Calculated properties

pristine W(110), reaction Hf(NO3)4 → HfN4O12* (with its ring open) at a full inhibitor layer of acetic acid (bound by AcOH → C2H3O2* + ½ H2; 7.4 per nm²), less one molecule per cell,, supercell area of 1.48 nm² by optB88-vdW//r2SCAN+rVV10 (remark: not checked against measurements; a higher saddle may lie on the way; an unconfirmed saddle; the inhibitors move aside, over an unknown barrier) -> apparent activation energy relative to the separated reactants -1.42 eV
clean w-ZnO(10-10), ligand transfer O* + SO2Cl2 → O-SO2Cl* + Cl*, which hands Cl to a top Zn atom (originally bonded to 3 O), cell area 1.34 nm² by r2SCAN+rVV10 -> net Bader charge on the reacting Zn atom at the saddle point 1.27 e, net Bader charge on the reacting O atom at the saddle point -1.19 e, net Bader charge on the reacting S atom at the saddle point 2.87 e, net Bader charge on the reacting Cl atom at the saddle point -0.22 e
junction of two bcc Mo(110) electrodes separated by N at 7.1 atoms per nm², stack given from the bottom upwards, close-packed rows aligned by GGA-PBEsol (remark: the same calculation in r2SCAN missed its lab check; an idealized interface) -> work of separation at the weakest cut 4.41 J m-2
anatase TiO2, point defect Cu_{Ti}, charge +2, spin 5/2, about Cs symmetry, nucleus: Ti with 6 O at 1.83 to 2.32 Å, 3.33 Å from the atom with the most spin by r2SCAN on HSE06 geometries (remark: hardly checked against measurements for such a metal; a lower, rearranged state exists; in a test radical the isotropic part was over 25% off the all-electron value) -> isotropic part of the ⁴⁷Ti hyperfine tensor 1.91 MHz, ⁴⁷Ti anisotropic hyperfine coupling b (A∥ = a + 2b) 0.05 MHz
Bi_5 cluster on the clean distorted cubic TaN(100) surface, most stable structure located, not reacted with the substrate by r2SCAN+rVV10 (remark: this method missed its lab check; a larger cell may hold a lower, longer shape; the slab's magnetism may be an artefact; a soft, vacancy-free slab, unlike the real crystal) -> per-atom dissociation energy of the supported cluster into isolated adatoms 0.34 eV, E_(N−1) + E_1 − E_N (adsorbed clusters and isolated adatom) 0.12 eV, average energy per atom needed to remove all atoms of the cluster from the surface to vacuum as free atoms 3.03 eV, E_3 + E_2 − E_N (adsorbed clusters, N the total number of atoms) 0.03 eV
a free-standing (110) film of 2 cation layers cut from tetragonal (P42/nmc) Hf0.5Zr0.5O2, indexed on a 3.6 × 3.6 × 5.2 Å cell, Hf and Zr in alternate planes, with 2 × (O replaced by 2 F) on each face per 26 Å² cell by one-shot HSE06 on r2SCAN+rVV10 orbitals and geometries (remark: not checked against measurements; the film left that phase as it relaxed, and what it became depends on the search; the bare film was held to its symmetry) -> total-energy change per oxygen atom of the bare film replaced by 2 F, with uptake of HF and release of H2O (exothermic if negative) -3.639 eV
c-Si, point defect N_{Si} by G0W0@r2SCAN + r2SCAN relaxation energies (remark: not converged with the cell's size; not checked against measurements) -> (0/-1) level relative to the valence band maximum 1.03 eV
gas-phase dissociative electron attachment e⁻ + La(iPrCp) → La + iPrCp⁻ by r2SCAN-D4//ωB97X-D3(BJ) (remark: not checked against measurements; a ground state's spin is unsure; an atom's spin-orbit lowering may be too small) -> thermodynamic threshold energy at 0 K 2.28 eV
a-InGaZnO4 model prepared by cooling at 270 K/ps, O atom (bonded to 2 Ga and 1 Zn; 3.55 Å from the defect) at an O vacancy holding two H (charge 0; as two H on metals; the missing O was bonded to 2 In and 2 Zn; nearest metals Zn at 1.8 Å, Zn at 2.0 Å, In at 2.2 Å, Ga at 3.4 Å and Ga at 3.5 Å) by r²SCAN (remark: such values missed their lab check; a learned potential made the glass; includes a lasting rearrangement of the glass) -> ¹⁷O C_Q 5.97 MHz, asymmetry η_Q of the quadrupole coupling tensor 0.71
monoclinic HfO2, C_{O}-Sr_{Hf} pair, charge -1, at a 3-fold site of O, C1 symmetry, local vibrational mode: the only one, mainly a stretch of O-C by r²SCAN (remark: its lab check passed, but had no case like this) -> ¹²C→¹³C isotope shift of the harmonic frequency for the defect's C atom -24.0 1/cm, ¹⁶O → ¹⁸O isotope shift of the harmonic frequency for an O atom 1.48 Å from the defect C atom -10.0 1/cm
bare Rh(111) surface, surface Rh atom (bonded to 9 Rh, and to O of the adsorbate; 0.1 Å above the adsorbate-free surface's top heavy atom; one of 6 alike) beside the adsorbed product of the step O2 → O* + O* (O2 dissociates at its O-O bond), at a coverage of 1.01/nm² by RPBE ΔSCF on r2SCAN+rVV10 geometries (remark: the product may have lower forms) -> Rh 3d5/2 BE (vs. E_F, one-point calibration to experiment) 307.13 eV, Rh 3d5/2 binding energy shift relative to the substrate peak -0.09 eV
amorphous In-Zn oxide (In:Zn = 2:1), Zn atom (bonded to 5 O; 3.97 Å from the defect) at an O vacancy (charge 0; the missing O was bonded to 3 In; nearest metals In at 1.6 Å, In at 2.0 Å, In at 2.3 Å, In at 3.6 Å and In at 3.6 Å) by r²SCAN (remark: not checked against measurements; a learned potential made the glass; it may ionize in a larger cell; with the core hole its sign may differ) -> Zn 1s binding energy shift without final-state effects, relative to the Zn average in the defect-free film -0.45 eV, Zn 1s BE shift (initial state only, same atom, defective minus pristine) 0.05 eV